Within hybrid DFT (HSE06), chalcopyrite CdGeAs2 ((100) in-plane biaxial strain of -3.6%) is found to have a theoretical electronic band gap of 0.6 eV. In experiments on unstrained CdGeAs2 (I-42d), the band gap is 0.53 eV (0 K).
Bi1 N3 Pt2 (No. 4) was studied in DFT (PBEsol), where its cell volume per atom equals 15 Å3/atom.
Rb2KCrI6 (P-3m1) was studied in DFT (r2SCAN), where its maximum atom-resolved spin moment equals 3.216 μB.
Within r2SCAN+D4, As3 Be4 Cs1 (No. 123) is found to have an enthalpy of formation of -0.4 eV/atom.
MgAg2GeSe4 (I-42m) was studied in PET-MAD-S 1.6 (machine-learned potential), where its enthalpy of formation equals -0.5 eV/atom.
γ-TeO2 (No. 19) (+2% [001] uniaxial strain, lateral dimensions fixed) was studied in DSH+SOC (remark: doubtful: a control may not isolate what it is meant to, or may not be quite as described), where its theoretical electronic band gap equals 5.1 eV. When unstrained TeO2 (amorphous) is measured, the optical gap is 3.44 eV.
Al2 As5 B2 In1 (No. 160) was studied in PET-OMat-S (machine-learned potential), where its cell volume per atom equals 21 Å3/atom.
Within HISS, La2Zr2O7 (Fd-3m) (-1% biaxial strain in the (001) plane) is found to have a theoretical lowest direct bandgap of 6.439 eV.
Within DFT (PBEsol), Dy1 In1 Se2 (No. 166) (remark: doubtful) is found to have an electronic density of states near the Fermi level (within about 0.2 eV) of 1.859 states/eV per atom.
Within DFT (LDA), C1 Ir1 Mg1 Mn1 Ru1 (No. 47) (remark: not the ground state) is found to have a cell volume per atom of 12 Å3/atom.
As1 In2 N8 P1 Zn4 (No. 6) was studied in M11, where its theoretical electronic band gap equals 8.1 eV.
PdNiCuSn (Pmmm) (+1.2% shear strain between [001] and [010]) was studied in DFT (r2SCAN), where its mean nearest-neighbor separation equals 2.666 Å, its shortest center-to-vertex distance in the Cu coordination polyhedron equals 2.666 Å and its first-shell Cu bond distance (max.) equals 2.763 Å.
rhombohedral perovskite KNbO3 ((10-10) in-plane biaxial strain of +1%) was studied in DFT (PBEsol), where its frequency of the lowest Γ-point optical mode (negative values denote imaginary frequencies) equals 106.0 1/cm, its one-third of the trace of the high-frequency dielectric tensor equals 5.433 and its directionally averaged long-wavelength refractive index equals 2.331. Experimentally, unstrained KNbO3 (Amm2) has an electronic permittivity of 4.69 and a refractive index of 2.2 (single crystal, at 633 nm).
Within DFT (r2SCAN), Ge1 Li2 Pb1 S3 Se1 (No. 8) (Cm-ordered, unlike-pair fraction 50%) is found to have a cell volume per atom of 22 Å3/atom.
Within DFT (PBEsol), Al5 Co4 W1 (No. 123) is found to have a frequency of the lowest Γ-point optical mode (negative values denote imaginary frequencies) of 79.12 1/cm.
orthorhombic SiS2 (No. 72) (under uniaxial strain of -1% in the [001] direction) was studied in HSE06+D3, where its theoretical lowest direct bandgap equals 4.492 eV, its E(ε) − E(0) equals 1.140 meV/atom and its uniaxial tensile stress (negative in compression) equals -1.310 GPa.